Computed values

We ran HSE06@PBE on B1 rubidium fluoride(001) (slab thickness = 17.2 Å) and found that its computed band gap is 6.8 eV. Experiment gives bulk RbF (NaCl structure, Fm-3m) a band gap of 10.3 eV. When a free-standing 2D crystal of claudetite (arsenic trioxide) (N = 2 layers) is calculated with PBE+D3(BJ), the computed band gap is 3.9 eV. In the lab, bulk As2O3 (monoclinic, P21/c) shows a band gap of 4.0 eV. We ran r2SCAN+rVV10 on a free-standing 2D crystal of 2H-molybdenum ditelluride (N = 2 layers) and found that its computed band gap is 1.1 eV. Experimentally, MoTe2 (P63/mmc) has an optical gap of 1.1 eV (monolayer, direct). We ran GW (G0W0@PBE) on InGaAlN₃ (P2₁) and found that its computed band gap is 2.9 eV. We ran DFT (PBE) on Cd2TeSe (P-4m2) and found that its computed band gap is 0.4 eV. When HfZrSiGe (Pmn2₁) is calculated with DFT-LDA, the computed band gap is 0.0 eV. When the (10-10) surface of wurtzite AlP (P63mc) (13.4 Å film) is calculated with HSE06@PBE, the computed band gap is 2.5 eV. Experiment gives bulk AlP (zincblende, F-43m) a band gap of 2.45 eV (298 K, indirect). When beta-gallium oxide(100) (slab thickness = 18.2 Å) is calculated with PBE0@PBE, the computed band gap is 4.4 eV. In experiments on bulk Ga2O3 (β, C2/m), the optical gap is 4.7 eV (single crystal, (100) face, UV transmission). When the (11-20) surface of YAlO3 (R-3c) (10.5 Å film) is calculated with DFT (PBE), the computed band gap is 4.1 eV. When HgZnO₂(112̄0) (P3m1) (slab thickness = 3.4 Å) is calculated with PBE0+D3(BJ), the computed band gap is 4.1 eV. When Sc₂TiSiO₇(010) (Cm) (slab thickness = 13.0 Å) is calculated with DFT (PBEsol), the computed band gap is 3.8 eV. We ran WC on a (001) slab of NiGe (nickel germanide) (around 9 angstroms thick, outermost germanium swapped out for silicon) and found that its computed band gap is 0.0 eV.